{"formula": "Hf2Zr5N7", "sg": "C2/m", "case": "-2.4% biaxial strain in the (010) plane", "xc": "DFT-PBE", "electronic DOS in a window of about ±0.4 eV centered on the Fermi energy [states/eV per atom]": 0.308, "energy relative to the unstrained structure [meV/atom]": 22.31, "average in-plane stress (σxx + σyy)/2 (tensile > 0) [GPa]": -12.97}
{"formula": "MoTaV2O8", "sg": "Cmmm, #65", "xc": "DFT-PBE", "electronic DOS in a window of about ±0.4 eV centered on the Fermi energy [states/eV per atom]": 0.477, "spin polarization near the Fermi level [%]": 73.71, "highest spin magnetic moment among all atomic sites [μB]": 1.522}
{"formula": "Ni3Fe2Mn", "sg": "C2/m, #12", "xc": "DFT-PBEsol", "electronic DOS in a window of about ±0.4 eV centered on the Fermi energy [states/eV per atom]": 1.067, "spin polarization near the Fermi level [%]": 9.82, "highest spin magnetic moment among all atomic sites [μB]": 2.550}
{"formula": "Ti2ZrN3", "sg": "Cmmm, #65", "xc": "DFT-PBE", "electronic DOS in a window of about ±0.4 eV centered on the Fermi energy [states/eV per atom]": 0.407}
{"formula": "ZnCoSe2", "sg": "Cm, #8", "xc": "DFT-PBEsol", "remark": "doubtful", "electronic DOS in a window of about ±0.4 eV centered on the Fermi energy [states/eV per atom]": 0.622}
{"formula": "NbWTe4", "sg": "Pmn21", "case": "+2.4% biaxial strain in the (100) plane, other dimensions held", "xc": "DFT-PBE", "electronic DOS in a window of about ±0.4 eV centered on the Fermi energy [states/eV per atom]": 0.393}
{"formula": "GeBiGa3Te7", "sg": "P3m1, #156", "xc": "DFT-r2SCAN", "remark": "doubtful: the average over energy may be far from the value at the Fermi level itself, and can even change the other way", "electronic DOS in a window of about ±0.4 eV centered on the Fermi energy [states/eV per atom]": 0.287}
{"formula": "Chevrel-phase Mo6BaS8", "xc": "DFT-PBEsol", "remark": "doubtful", "electronic DOS in a window of about ±0.4 eV centered on the Fermi energy [states/eV per atom]": 0.477}
{"formula": "MoTi7N8", "sg": "P2/m", "xc": "revPBE", "electronic DOS in a window of about ±0.4 eV centered on the Fermi energy [states/eV per atom]": 0.422}
{"formula": "ferberite (WFeO4)", "case": "magnetic moments reversed on every other (001) plane", "xc": "DFT-PBEsol", "remark": "doubtful: the average over energy may be far from the value at the Fermi level itself, and can even change the other way", "electronic DOS in a window of about ±0.4 eV centered on the Fermi energy [states/eV per atom]": 0.567}
{"formula": "Al4Hf8CN3", "sg": "P-3m1, #164", "xc": "DFT-PBE", "electronic DOS in a window of about ±0.4 eV centered on the Fermi energy [states/eV per atom]": 0.332}
{"formula": "Ge8Si7C", "sg": "Cm, #8", "case": "uniaxial strain ε = -1.6% along [001]", "xc": "PBE+D3", "electronic DOS in a window of about ±0.4 eV centered on the Fermi energy [states/eV per atom]": 0.081}
{"formula": "Mg14SiBi", "sg": "Amm2, #38", "case": "(001) in-plane biaxial strain of +1.5%", "xc": "DFT-PBE", "electronic DOS in a window of about ±0.4 eV centered on the Fermi energy [states/eV per atom]": 0.434, "energy relative to the unstrained structure [meV/atom]": 2.229, "average in-plane stress (σxx + σyy)/2 (tensile > 0) [GPa]": 1.065}
{"formula": "Al8Cu3Ni2Co3", "sg": "Pmm2, #25", "case": "P = 20 GPa", "xc": "DFT-r2SCAN", "electronic DOS in a window of about ±0.4 eV centered on the Fermi energy [states/eV per atom]": 0.289, "spin polarization near the Fermi level [%]": 14.85, "highest spin magnetic moment among all atomic sites [μB]": 0.572}
{"formula": "Ru", "sg": "I4/mmm, #139", "xc": "LDA (VWN)", "electronic DOS in a window of about ±0.4 eV centered on the Fermi energy [states/eV per atom]": 1.990}
{"formula": "ZrTa5C6", "sg": "P-3m1", "case": "-1% uniaxial strain along [11-20]", "xc": "DFT-PBEsol", "electronic DOS in a window of about ±0.4 eV centered on the Fermi energy [states/eV per atom]": 0.295, "energy relative to the unstrained structure [meV/atom]": 1.816, "uniaxial stress (+ tensile, − compressive) [GPa]": -5.155}